Task: estimate the r²SCAN result for an interstitial He atom (He_i) in GaZr6N4 (gallium zirconium nitride) in Cmcm.
Answer: binding energy (BE) of one additional He atom -2.89 eV, volume change on inserting one He atom 4.5 Å^3 and change in total magnetic moment of the cell on adding one He atom 0.00 μB

Task: estimate the r²SCAN result for CuNi40IrTe32 (copper nickel iridium telluride) in Pm.
Answer: E 83 GPa

Task: estimate the r2SCAN+rVV10 result for Sr4Mg2RuO4 in I4/mmm.
Answer: max. atomic moment 0.53 μB, saturation magnetization 0.00 T and energy change from FM to the most stable non-FM ordering -11 meV per magnetic atom

Q: What does r²SCAN give for the Y15Ga3TeS11(-111) surface in P1?
A: The surface energy γ is 0.82 J/m^2.